{"formula": "InBrCl2", "sg": "P42/mnm, No. 136", "xc": "HSE06 hybrid DFT", "theoretical minimum direct band gap [eV]": 3.09, "theoretical band gap with SOC [eV]": 3.08}
{"formula": "ZnGaPS", "sg": "R3m, No. 160", "xc": "HSE06+D3", "theoretical minimum direct band gap [eV]": 2.95, "theoretical band gap with SOC [eV]": 2.76, "mass per unit volume [g/cm³]": 4.21, "formation energy ΔEcp relative to the most competing phases [meV/atom]": 29}